Computed values

We ran r2SCAN with spin-orbit coupling on MgCd2MoO6 (R3) and found that its r²SCAN conduction-band-edge Rashba constant is 0.07 eV Å, its proportion of conduction band edge spin polarization along one axis, r2SCAN meta-GGA is 87 %, its r2SCAN overall share of conduction-band-edge spins along a single axis is 36 % and its valley splitting at the valence band maximum (r2SCAN) is 0.000 meV.

We ran r2SCAN with spin-orbit coupling on ordered BiIn0.5Al0.5Se3 (R3m, no. 160) and found that its r²SCAN conduction-band-edge Rashba constant is 1.84 eV Å, its proportion of conduction band edge spin polarization along one axis, r2SCAN meta-GGA is 50 %, its r2SCAN overall share of conduction-band-edge spins along a single axis is 50 % and its valley splitting at the valence band maximum (r2SCAN) is 0.000 meV.

We ran r2SCAN with spin-orbit coupling on Si5H3Cl (P3) and found that its r²SCAN conduction-band-edge Rashba constant is 0.00 eV Å and its valley splitting at the valence band maximum (r2SCAN) is 0.000 meV.

When GaCdAgTe3 (Cm, no. 8) is calculated with r2SCAN with spin-orbit coupling, the r²SCAN conduction-band-edge Rashba constant is 0.85 eV Å, the proportion of conduction band edge spin polarization along one axis, r2SCAN meta-GGA is 86 %, the r2SCAN overall share of conduction-band-edge spins along a single axis is 85 % and the valley splitting at the valence band maximum (r2SCAN) is 0.000 meV.